Formula & Space group & Case & Functional & Remark & Result \\
\hline
AuRbF6 & R-3 & (0001) in-plane biaxial strain of -0.5% & HSE06 hybrid DFT & - & calculated lowest direct bandgap 4.560 eV \\
Cu2Ba2PAs & P-6m2 & (10-10) in-plane biaxial strain of -3% & GGA-PBEsol & - & calculated Eg 0.00 eV \\
CoIrMnGe & F-43m & - & HSE06 hybrid DFT & - & mean atomic volume 13.3 Å^3/atom \\
MnNbS4 & P2/m & on the lattice of NbWS4 & rev-vdW-DF2 & - & density of electronic states g(E) within roughly 0.2 eV on either side of the Fermi level 0.437 states/eV per atom; spin polarisation in the vicinity of the Fermi level -61.12 %; largest atomic spin magnetic moment 2.188 μ_B \\
GaAlTe2 & Cm & (001) in-plane biaxial strain of -1.5% & HSE06+D3 & - & calculated Eg 1.51 eV \\
Fe8TiHf3 & R3m & - & GGA-PBEsol & doubtful & net spin moment 0.98 Bohr magnetons per atom \\
Pb4Mn & Fmmm & (001) in-plane biaxial strain of +2% & GGA-PBEsol & not the ground state & net spin moment 0.00 Bohr magnetons per atom \\
Ga2SrAs2 & P6_3/mmc & constrained to the SrGa2P2 lattice & r2SCAN meta-GGA & - & bulk modulus K 86 GPa \\
In8Pt6Si & R-3 & - & r2SCAN+rVV10 & - & density of electronic states g(E) within roughly 0.4 eV on either side of the Fermi level 0.229 states/eV per atom \\
TiSnN2H2 & P4mm & - & MACE-MPA-0 (machine-learned potential) & - & lowest optical phonon frequency at Γ (imaginary shown as negative) -578.7 cm^-1 \\
MoWRuO8 & Cm & - & MACE-MPA-0 (machine-learned potential) & without LO-TO splitting & highest phonon wavenumber at q = 0 (without LO–TO splitting) 841 cm^-1 \\
PdCoTi6 & Pm-3 & - & HSE12s & - & density of electronic states g(E) within roughly 0.2 eV on either side of the Fermi level 0.998 states/eV per atom \\
InZnPd4Sc2 & C2 & - & PET-OMAD-S (machine-learned potential) & - & transverse elastic wave velocity in the polycrystal 1.837 km/s; ΘD (elastic) 244.2 K \\
UKO3 & Pm-3m & - & GGA-PBEsol & - & lowest optical phonon frequency at Γ (imaginary shown as negative) 111.0 cm^-1 \\
TiCaP2O8 & C2/m & - & sX-LDA & - & calculated lowest direct bandgap 4.179 eV \\
Ga2CuTe4 & Ama2 & - & r2SCAN meta-GGA & - & formation energy from the elements -0.31 eV atom⁻¹ \\